{"formula": "ScAgSO₅", "sg": "C2/c, No. 15", "xc": "r2SCAN", "average Sc-site bond length (2 nearest neighbors) [Å]": 1.973}